Calculated properties

RPBE//rev-vdW-DF2 run on the reaction Si2H6* → 2 SiH3* on Si-terminated CoSi2(111) precovered with 1.3 iPr-amd per nm², 1.49 nm² cell, iPr-amd: N,N'-diisopropylacetamidinate (remark: the reactant is unbound in this method, so this means little) finished: activation barrier from the adsorbed reactant = 2.17 eV
r²SCAN+rVV10//rev-vdW-DF2 run on the reaction CO* → C* + O* on Si/Ti-terminated Ti5Si3(0001) (remark: the same calculation in rev-vdW-DF2 missed its lab check; run without spin, with rev-vdW-DF2's change with spin added; the program warned about an electronic state) finished: activation barrier from the adsorbed reactant = 0.98 eV, energy of the transition state relative to the gas-phase reactant = -1.77 eV